DFT results

C on N's site near the interface of SiO2 on the polar faces of GaN, 3.9 Å into the GaN from interface 1, the Ga face, (0001), of GaN against SiO2
functional: r2SCAN meta-GGA
remark: one site in one model; shallow levels aren't counted
stable charge with the Fermi level at the VBM of GaN: 0.00 e
stable charge with the Fermi level at the CBM of GaN: -1 e

a-In–Ga–Zn–O with cation ratio In:Ga:Zn = 1:4:1, Zn atom (neighbours O at 1.91, 1.96 and 2.04 Å; H at 1.72 Å; nearest metal Zn at 2.76 Å; 1.72 Å from the defect) at an O vacancy holding two H (charge 0; as two H on metals; the missing O was bonded to 1 In, 1 Ga and 2 Zn; nearest metals Zn at 1.9 Å, Zn at 2.0 Å, In at 2.2 Å, Ga at 2.3 Å and Ga at 3.6 Å)
functional: HSE06 ΔSCF on r2SCAN geometries
remark: not checked against measurements; a learned potential made the glass; includes a lasting rearrangement of the glass
core-level Zn 2p binding-energy shift (relative to its element's mean in the defect-free film): 0.54 eV